Simulation summary

Crystal; Symmetry; Theory; Remark; Result; experiment
vacancy-ordered double perovskite Cs2PdI6; -; r²SCAN+rVV10; -; "dν/dP of the highest-wavenumber mode 3.4 cm-1/GPa; mode Grüneisen parameter γ of the highest optical phonon 0.25; minimum mode Grüneisen parameter γ_min (ω ≥ 50 cm-1) 0.1; bulk modulus 15 GPa"; -
D022 HfGa3; I4/mmm; r2SCAN meta-GGA; -; "dν/dP of the highest-wavenumber mode 3.0 cm-1/GPa; mode Grüneisen parameter γ of the highest optical phonon 1.50; minimum mode Grüneisen parameter γ_min (ω ≥ 50 cm-1) 1.5; bulk modulus 113 GPa"; -
monoclinic CaSb2F8; No. 12; r²SCAN+rVV10; -; "dν/dP of the highest-wavenumber mode 6.8 cm-1/GPa; mode Grüneisen parameter γ of the highest optical phonon 0.40; minimum mode Grüneisen parameter γ_min (ω ≥ 50 cm-1) -1.8; bulk modulus 32 GPa"; -
Heusler Fe2TiSn; -; r2SCAN meta-GGA; In frozen waves, with the same functional and other k-points, the mode nearest to the one at 245 cm⁻¹ lies at 259, so that frequency is doubtful; "dν/dP of the highest-wavenumber mode 3.5 cm-1/GPa; mode Grüneisen parameter γ of the highest optical phonon 1.84; minimum mode Grüneisen parameter γ_min (ω ≥ 50 cm-1) 1.84; bulk modulus 131 GPa"; -
cubic Fe7Co intermetallic; No. 229; r2SCAN meta-GGA; -; "dν/dP of the highest-wavenumber mode 3.0 cm-1/GPa; mode Grüneisen parameter γ of the highest optical phonon 1.93; minimum mode Grüneisen parameter γ_min (ω ≥ 50 cm-1) 1.1; bulk modulus 205 GPa"; -
rhombohedral ZnAlSbTe; No. 160; r²SCAN+rVV10; -; "dν/dP of the highest-wavenumber mode 7.1 cm-1/GPa; mode Grüneisen parameter γ of the highest optical phonon 1.18; minimum mode Grüneisen parameter γ_min (ω ≥ 50 cm-1) 0.9; bulk modulus 54 GPa"; -
orthorhombic La3Pd4Ge4 (lanthanum palladium germanide); No. 71; r2SCAN meta-GGA; -; "dν/dP of the highest-wavenumber mode 3.9 cm-1/GPa; mode Grüneisen parameter γ of the highest optical phonon 1.68; minimum mode Grüneisen parameter γ_min (ω ≥ 50 cm-1) 1.3; bulk modulus 97 GPa"; -
cubic Ti3Zn3N (titanium zinc nitride); No. 227; r2SCAN meta-GGA; -; "dν/dP of the highest-wavenumber mode 5.7 cm-1/GPa; mode Grüneisen parameter γ of the highest optical phonon 1.56; minimum mode Grüneisen parameter γ_min (ω ≥ 50 cm-1) 0.75; bulk modulus 150 GPa"; -
Ni3Te2; P21/m; r2SCAN meta-GGA; -; "dν/dP of the highest-wavenumber mode 4.0 cm-1/GPa; mode Grüneisen parameter γ of the highest optical phonon 1.30; minimum mode Grüneisen parameter γ_min (ω ≥ 50 cm-1) 0.55; bulk modulus 77 GPa"; -
YPt2In; P63/mmc; r2SCAN meta-GGA; -; "dν/dP of the highest-wavenumber mode 2.8 cm-1/GPa; mode Grüneisen parameter γ of the highest optical phonon 2.14; minimum mode Grüneisen parameter γ_min (ω ≥ 50 cm-1) 1.3; bulk modulus 133 GPa"; -
L12 Mn3Sb; -; r2SCAN meta-GGA; -; "dν/dP of the highest-wavenumber mode 5.9 cm-1/GPa; mode Grüneisen parameter γ of the highest optical phonon 1.86; minimum mode Grüneisen parameter γ_min (ω ≥ 50 cm-1) 1.7; bulk modulus 69 GPa"; -
monoclinic La5O2NS4; No. 12; r2SCAN meta-GGA; -; "dν/dP of the highest-wavenumber mode 4.8 cm-1/GPa; mode Grüneisen parameter γ of the highest optical phonon 0.74; minimum mode Grüneisen parameter γ_min (ω ≥ 50 cm-1) 0.69; bulk modulus 81 GPa"; -
stillwellite-type BaBPO5; -; r2SCAN meta-GGA; -; "dν/dP of the highest-wavenumber mode 5.4 cm-1/GPa; mode Grüneisen parameter γ of the highest optical phonon 0.40; minimum mode Grüneisen parameter γ_min (ω ≥ 50 cm-1) -0.7; bulk modulus 88 GPa"; -
V5Si3; P63/mcm; r2SCAN meta-GGA; -; "dν/dP of the highest-wavenumber mode 4.2 cm-1/GPa; mode Grüneisen parameter γ of the highest optical phonon 1.52; bulk modulus 178 GPa"; -
rhombohedral alite (Ca3SiO5); -; r2SCAN meta-GGA; -; "dν/dP of the highest-wavenumber mode 7.2 cm-1/GPa; mode Grüneisen parameter γ of the highest optical phonon 0.80; minimum mode Grüneisen parameter γ_min (ω ≥ 50 cm-1) -5.5; bulk modulus 108 GPa"; -
monoclinic NaCa2IO6; No. 14; r2SCAN meta-GGA; -; "dν/dP of the highest-wavenumber mode 5.6 cm-1/GPa; mode Grüneisen parameter γ of the highest optical phonon 0.69; minimum mode Grüneisen parameter γ_min (ω ≥ 50 cm-1) 0.4; bulk modulus 88 GPa"; -
monoclinic Ba3Al10GeO20; No. 12; r2SCAN meta-GGA; -; "dν/dP of the highest-wavenumber mode 5.4 cm-1/GPa; mode Grüneisen parameter γ of the highest optical phonon 0.77; minimum mode Grüneisen parameter γ_min (ω ≥ 50 cm-1) -0.2; bulk modulus 136 GPa"; -
Ti2C; Fd-3m; r2SCAN meta-GGA; -; "dν/dP of the highest-wavenumber mode 4.8 cm-1/GPa; mode Grüneisen parameter γ of the highest optical phonon 0.98; minimum mode Grüneisen parameter γ_min (ω ≥ 50 cm-1) 0.62; bulk modulus 148 GPa"; -
hexagonal V5Ge3 (vanadium germanide); No. 193; r2SCAN meta-GGA; -; "dν/dP of the highest-wavenumber mode 4.8 cm-1/GPa; mode Grüneisen parameter γ of the highest optical phonon 1.69; bulk modulus 121 GPa"; -
monoclinic Bi3FeO7 (bismuth iron oxide); No. 4; r²SCAN+U; -; "dν/dP of the highest-wavenumber mode 5.5 cm-1/GPa; mode Grüneisen parameter γ of the highest optical phonon 0.88; minimum mode Grüneisen parameter γ_min (ω ≥ 50 cm-1) -2.8; bulk modulus 101 GPa"; -
rhombohedral ordered Mg0.5Zn0.5Te0.5Se0.5; No. 160; r²SCAN+rVV10; -; "dν/dP of the highest-wavenumber mode 9.4 cm-1/GPa; mode Grüneisen parameter γ of the highest optical phonon 1.73; minimum mode Grüneisen parameter γ_min (ω ≥ 50 cm-1) 0.7; bulk modulus 51 GPa"; -
Gd3BiO7; Cmcm; r2SCAN meta-GGA; -; "dν/dP of the highest-wavenumber mode 5.8 cm-1/GPa; mode Grüneisen parameter γ of the highest optical phonon 1.27; minimum mode Grüneisen parameter γ_min (ω ≥ 50 cm-1) -0.2; bulk modulus 153 GPa"; -
cubic VFeSb (vanadium iron antimonide); No. 216; r2SCAN meta-GGA; -; "dν/dP of the highest-wavenumber mode 7.6 cm-1/GPa; mode Grüneisen parameter γ of the highest optical phonon 1.91; minimum mode Grüneisen parameter γ_min (ω ≥ 50 cm-1) 1.91; bulk modulus 62 GPa"; -
cubic Ag3AsO4; No. 218; r2SCAN meta-GGA; -; "dν/dP of the highest-wavenumber mode 4.7 cm-1/GPa; mode Grüneisen parameter γ of the highest optical phonon 0.53; minimum mode Grüneisen parameter γ_min (ω ≥ 50 cm-1) 0.39; bulk modulus 86 GPa"; -
L12 TmAl3; -; r2SCAN meta-GGA; -; "dν/dP of the highest-wavenumber mode 5.6 cm-1/GPa; mode Grüneisen parameter γ of the highest optical phonon 1.68; minimum mode Grüneisen parameter γ_min (ω ≥ 50 cm-1) 1.49; bulk modulus 87 GPa"; -
cubic Sr4Ir6O19 (strontium iridium oxide); No. 197; r2SCAN meta-GGA; -; "dν/dP of the highest-wavenumber mode 5.4 cm-1/GPa; mode Grüneisen parameter γ of the highest optical phonon 0.85; bulk modulus 113 GPa"; -
orthorhombic Sc3AsSe2; No. 71; r2SCAN meta-GGA; -; "dν/dP of the highest-wavenumber mode 4.1 cm-1/GPa; mode Grüneisen parameter γ of the highest optical phonon 1.33; minimum mode Grüneisen parameter γ_min (ω ≥ 50 cm-1) 0.0; bulk modulus 86 GPa"; -
orthorhombic Ni2Si (nickel silicide); No. 62; r2SCAN meta-GGA; -; "dν/dP of the highest-wavenumber mode 3.4 cm-1/GPa; mode Grüneisen parameter γ of the highest optical phonon 1.81; minimum mode Grüneisen parameter γ_min (ω ≥ 50 cm-1) 0.6; bulk modulus 209 GPa"; bulk modulus 147 GPa (Pbnm, third-order Birch-Murnaghan fit to 75 GPa, X-ray diffraction)
orthorhombic La3NbO7 (lanthanum niobium oxide); No. 63; r2SCAN meta-GGA; -; "dν/dP of the highest-wavenumber mode 4.0 cm-1/GPa; mode Grüneisen parameter γ of the highest optical phonon 0.61; minimum mode Grüneisen parameter γ_min (ω ≥ 50 cm-1) -0.1; bulk modulus 124 GPa"; -
Li2PtO3; C2/m; r2SCAN meta-GGA; -; "dν/dP of the highest-wavenumber mode 3.7 cm-1/GPa; mode Grüneisen parameter γ of the highest optical phonon 0.70; minimum mode Grüneisen parameter γ_min (ω ≥ 50 cm-1) 0.31; bulk modulus 115 GPa"; -
BaAu2(SO4)4; C2/m; r2SCAN meta-GGA; -; "dν/dP of the highest-wavenumber mode 7.5 cm-1/GPa; mode Grüneisen parameter γ of the highest optical phonon 0.06; minimum mode Grüneisen parameter γ_min (ω ≥ 50 cm-1) -0.03; bulk modulus 11 GPa"; -
SmTl; Pm-3m; r2SCAN meta-GGA; -; "dν/dP of the highest-wavenumber mode 3.3 cm-1/GPa; mode Grüneisen parameter γ of the highest optical phonon 2.50; minimum mode Grüneisen parameter γ_min (ω ≥ 50 cm-1) 2.5; bulk modulus 59 GPa"; -